Computed values

| compound | space group | system | method | remark | result |
|---|---|---|---|---|---|
| Ba3Hf2BiO9 | P-3 | substitutional yttrium on the barium site (site 2 of 2), 1/9 substitution | GGA-PBEsol | doubtful: the average over energy may be far from the value at the Fermi level itself, and can even change the other way | density of states N(E) averaged over approximately EF ± 0.4 eV 0.177 states/eV per atom |
| Zr6CoIn2 | P-62m | - | HSE | - | bulk modulus B 107 GPa |
| 1T-hafnium disulfide | - | atomically thin sheet, thickness of 3 layers | PBE0@PBE | - | ionization potential 7.26 eV |
| PdAg3 | P63/mmc | - | r²SCAN | - | density of states N(E) averaged over approximately EF ± 0.2 eV 0.272 states/eV per atom |
| (110) Co2GaGe surface | Fm-3m | d_slab = 6.1 Å | SevenNet-0 (machine-learned potential) | - | surface energy 1.00 J/m^2 |
| WAlO4 | C2/m | Hf substituting for Al, 1 in 6 | GGA-PBEsol | doubtful: the moment doesn't fit the electron count, so bands are partly filled on this k-mesh | calculated largest eigenvalue gap in the neighborhood of the Fermi level 1.027 eV; calculated HOMO-LUMO gap 0.000 eV |
| HfZr2PtSe8 | P2/m | - | TASK | - | calculated largest eigenvalue gap in the neighborhood of the Fermi level 0.959 eV; calculated HOMO-LUMO gap 0.959 eV |
| Y2RhAl8 | P4/mmm | substitutional zinc on the aluminum site (site 3 of 3), with 12.5% zinc | rev-vdW-DF2 | - | density of states N(E) averaged over approximately EF ± 0.4 eV 0.299 states/eV per atom |